We ran PET-MAD-S 1.6 (machine-learned potential) on tetragonal K4Zn4As2BiSb [I4mm] and found that its V/N is 27.0 Å^3/atom.